Computed values

compound	symmetry	system	functional	result
orthorhombic NaNbRb2S4	Fddd	-	HSE06	theoretical least direct gap 3.40 eV
monoclinic As2Ba2O8Pd (001) surface	C2/m	-	r2SCAN	surface energy 0.32 J/m2
orthorhombic Sc2SnTe4	Pnma	-	r2SCAN+rVV10 with the gap of HSE06, with independent particles	highest principal long-wave refractive index 3.56; energy of the single oscillator that stands for its dispersion 3.2 eV
PuRh2Si2	I4/mmm	-	r2SCAN	density 10.14 g/cm³; energy above competing phases -74 meV/atom; cohesive energy 5.74 eV/atom; states at Fermi level 0.52 per eV per atom
Ti9SnO20	I-4	-	r2SCAN	energy of formation -3.18 eV/atom
Sb2Se	P-3m1	-	rev-vdW-DF2	net moment 0.00 μB/atom
trigonal Co2GaLi3O6	P-3m1	-	r2SCAN+U	electronic permittivity 4.68; lowest optical vibration at Γ 70 cm⁻¹; highest vibration at Γ, with the longitudinal shift 698 cm⁻¹; lowest polar vibration 237 cm⁻¹; static birefringence 0.73
Ga2Te5	C2/m	-	r2SCAN+rVV10	net moment 0.00 μB/atom
rhombohedral LiO2Sc	R-3m	carriers: electrons	PBEsol, with HSE06's band energies	acoustic phonons' share of the electrons' resistance, to the nearest 5% 5 %; electrons' density-of-states mass on HSE06's bands 2.23 mₑ; valley factor of the electrons 3.4
FeB-type HfSi	Pnma	-	Ziman's formula (on r2SCAN's electron-phonon coupling, with PBEsol's spin-orbit correction)	rise of the phonon-limited resistivity with temperature at 300 K 0.390 % per K
tetragonal C2HgLa2	I4/mmm	-	PBEsol	density 8.27 g/cm³; energy above competing phases 376 meV/atom; states at Fermi level 0.41 per eV per atom
AgAl3P2Te2	P-4m2	-	PBEsol, with HSE06's band energies	acoustic phonons' share of the holes' resistance, to the nearest 5% 5 %; momentum relaxation time of holes 15 fs; hole mobility along c, where the crystal is tetragonal, trigonal or hexagonal 0.0 cm²/(V s); hole mobility from full matrix elements, along the best axis 61 cm²/(V s); size of the Seebeck coefficient with 10¹⁸ holes per cm³, by that model 560 μV/K; holes' density-of-states mass on HSE06's bands 3.16 mₑ